Simulation summary

- adsorbate-free Ir(111), Si atom (in SiH; bonded to H, and to 3 Ir of the surface) of reacted SiH4 (split into SiH (on Ir) and 3 × H (on Ir)), at a coverage of 0.98/nm²: RPBE ΔSCF on r2SCAN+rVV10 geometries (remark: not checked against measurements; other products may be lower) core-level Si 2p3/2 binding-energy shift (relative to Si bonded to 4 H in gaseous SiH4, after adding the adsorbate-free surface's work function) -1.87 eV
- the Σ17 (410)[001] symmetric tilt grain boundary in bcc Nb: RPBE (remark: not checked against measurements; the work of separation may be too high; may not be converged; may depend on the cell's size) work of separation 3.23 J/m²
- amorphous InGaZnO4, In atom (bonded to 5 O; 3.89 Å from the defect) at an O vacancy (charge +2; the missing O was bonded to 2 In and 1 Zn; nearest metals In at 1.9 Å, In at 2.3 Å, Zn at 2.4 Å, Ga at 3.4 Å and Ga at 3.5 Å): DFT (r2SCAN) (remark: not checked against measurements; a learned potential made the glass; includes a lasting rearrangement of the glass; without the cell's charged background, about 0.2 eV higher per unit of positive charge; with the core hole its sign may differ) initial-state In 1s binding-energy shift (relative to its element's mean in the defect-free film) 0.20 eV, initial-state In 1s binding-energy shift (relative to the same atom without the defect) 0.13 eV
- SiH2(NHtBu)2 adsorbed on fluorinated β-Ga2O3(010), with 2.9 terminal F and 8.7 bridging F per nm², molecular adsorption, coverage 0.49 nm⁻²: rev-vdW-DF2//r2SCAN+rVV10 (remark: not checked against measurements; the surface is metastable, as it has a lower form; at best metastable, as a reacted form is lower in r2SCAN+rVV10; a bond of the surface opens) adsorption energy (negative if bound) -2.03 eV